Computed values

AuCu3-type LaPd3, (111) face, 9.6 Å film | PBE (remark: doubtful: it includes the strain energy of another functional's geometry) | surface energy per unit area: 1.01 J/m2
TiCrC2 (R-3m), (11-20) surface, 7.3 Å film | PBE (remark: doubtful: it includes the strain energy of another functional's geometry) | surface energy per unit area: 2.77 J/m2